crystal & case & functional & remark & result \\
\hline
amorphous Si4O5N2 & reaction Si-O + HF → Si-F + H-O of one molecule with one Si-O bond, at the bond with the lowest transition state found & PBE0-D3(BJ) on r2SCAN+rVV10 geometries & barely checked against measurements; a learned potential made the glass; probably about 0.2 eV too low, to judge by coupled cluster on molecules & E$_{act}$ with respect to the molecule's most favorable state next to the bond 0.71 eV \\
reaction [CH3][N]1[SiH]2[N]([CH3])[C]12[CH3]* → cyclo[C(CH3)(NCH3)N(CH3)SiH]* on Ir(111) & - & harmonic transition-state theory on r2SCAN+rVV10//rev-vdW-DF2 & the same calculation in rev-vdW-DF2 missed its lab check on barriers; a bond is so stretched that an adsorbate may be little more than its pieces; it probably has a faster way to split; further bonds break past the saddle & common logarithm of the rate constant of the back reaction in s⁻¹ at 300 °C 12.9 \\
near-interface Ga dangling bond backed by three N, SiO$_{2}$ on the polar faces of GaN & 0.7 Å into the GaN from interface 1, the Ga face, (0001), of GaN against SiO2, total charge 0, reaction: among the atoms of Ga• + HF, a step that breaks N-Ga, Ga-F and O-H and forms Ga-H, Ga-F and Ga-O & HSE06 & one path at one site in one model; a more direct path may be much lower; more than one step, with one saddle converged; not checked against measurements & forward activation energy 1.94 eV; reverse activation energy 0.57 eV \\
sapphire (Al$_{2}$O$_{3}$) & defect pair of a Zn dopant on an Al site and an O vacancy (ZnAl–VO), net charge -1 e & r²SCAN & such values missed their lab check, which had only other elements & initial-state ΔE$_{B}$(Al 2p), defective minus perfect crystal, for a single atom 2.2 Å from the defect centre (lower signed value of 2 site types there) -0.37 eV; initial-state Al 2p core-level binding energy shift relative to the pristine crystal for an atom 2.2 Å from the defect center (higher value of 2 inequivalent site types at that distance) -0.27 eV; Al 2p binding energy shift relative to defect-free bulk in the initial-state approximation (single atom 2.4 Å from the defect centre) -0.21 eV; Al 2p binding energy shift relative to defect-free bulk in the initial-state approximation (single atom 3.4 Å from the defect centre) -0.87 eV; Al 2p binding energy shift relative to defect-free bulk in the initial-state approximation (single atom 3.8 Å from the defect centre) -0.65 eV; Al 2p binding energy shift relative to defect-free bulk in the initial-state approximation (single atom 4.7 Å from the defect centre) -0.66 eV \\
H-covered 4H-SiC(000$\bar{1}$) with bilayer steps, apart from the reacting sites & reaction PH3(g) → PH2* + H* (dissociative adsorption) at two neighbouring atoms of a step's edge (bare Si and bare Si), 2.62 nm² surface cell & transition-state theory on rev-vdW-DF2//r2SCAN+rVV10 & r2SCAN+rVV10 missed its lab check on barriers; a barrierless path may exist; a spin crossing wasn't calculated; a structure isn't fully relaxed; its electronic state is in doubt & log10 of the rate in s⁻¹ per unoccupied site for gas-phase reactant at 1 Torr crossing the barrier at 1100 °C 4.1; log10 of the rate in s⁻¹ per unoccupied site for gas-phase reactant at 1 Torr crossing the barrier at 1350 °C 3.9; log10 of the rate in s⁻¹ per unoccupied site for gas-phase reactant at 1 Torr crossing the barrier at 1600 °C 3.8 \\
clean (110) facet of W & Mo(CO)6 adsorbed on a full inhibitor layer of acetylacetone (enol) (bound by Hacac → C5H7O2* + ½ H2; 2.7 per nm²), less one molecule per cell,, 1.48 nm² supercell & transition-state theory on optB88-vdW//r2SCAN+rVV10 & not checked against measurements; the adsorbed molecule has taken so much charge that it has all but reacted; with estimated vibrations & Arrhenius desorption activation energy of the intact molecule at 250 °C 4.51 eV; common logarithm of k$_{des}$ in s⁻¹ for the molecularly adsorbed species leaving intact at 150 °C -34.2; common logarithm of k$_{des}$ in s⁻¹ for the molecularly adsorbed species leaving intact at 250 °C -23.9; common logarithm of k$_{des}$ in s⁻¹ for the molecularly adsorbed species leaving intact at 350 °C -17.0 \\
aqueous complexation reaction [Au(H$_{2}$O)$_{2}$]⁺ + Cl⁻ = [AuCl(H$_{2}$O)]⁰ + H$_{2}$O & - & r2SCAN-D4/SMD//B3LYP-D4 with no outer waters & the same calculation in ωB97M-V/SMD missed its lab check; the method's mean absolute error on like measurements is 8.8 log units & log10 K$_{assoc}$ at T = 25 °C 19.7 \\
amorphous InGaZnO$_{4}$ & Zn atom (neighbours O at 1.85, 1.90 and 2.00 Å; nearest metal Zn at 3.00 Å; 2.04 Å from the defect) at an O vacancy (charge +2; the missing O was bonded to 1 Ga and 2 Zn; nearest metals Zn at 2.0 Å, Zn at 2.0 Å, Ga at 2.6 Å, Ga at 2.9 Å and In at 3.7 Å) & HSE06 on r2SCAN geometries & such values missed their lab check; a learned potential made the glass; includes a lasting rearrangement of the glass & ⁶⁷Zn NMR quadrupolar coupling parameter C_Q 49.1 MHz; EFG asymmetry parameter η 0.62 \\
an isolated pair of neutral Ar and Nb atoms & lowest electronic state found & scalar-relativistic r2SCAN & - & HOMO energy at 1.2 Å -3.98 eV; HOMO energy at 1.3 Å -3.76 eV; HOMO energy at 1.4 Å -3.52 eV; HOMO energy at 1.5 Å -3.39 eV; HOMO energy at 1.6 Å -3.30 eV; HOMO energy at 1.8 Å -3.27 eV \\
gaseous RuS2 & name: ruthenium disulfide & B2GP-PLYP-D3(BJ)//ωB97X-D3(BJ) & the singlet is spin-contaminated, so the true gap is probably about twice this; a ground state's spin is unsure & S–T gap E$_{singlet}$ − E$_{triplet}$ (without ZPVE) 0.01 eV \\
reaction MoCp2* → Mo(Cp)* + (Cp)* on Mo(111) & - & harmonic transition-state theory on r2SCAN+rVV10//rev-vdW-DF2 & the same calculation in rev-vdW-DF2 missed its lab check on barriers & log10 of the forward rate constant in s⁻¹ at 200 °C 8.3; log10 of the forward rate constant in s⁻¹ at 300 °C 9.1; log10 of the forward rate constant in s⁻¹ at 400 °C 9.7; log10 of the backward rate constant in site⁻¹ s⁻¹ at 300 °C and unit coverages 3.3 \\
gas-phase reaction [ZnCl(NEtMe)]2 → 2 ZnCl(NEtMe) & - & PBE0-D3(BJ) & not checked against measurements & ΔH$_{diss}$(298 K) 178.0 kJ mol⁻¹; molar reaction entropy Δ_rS_m at 298 K and 1 bar 217 J/(mol K) \\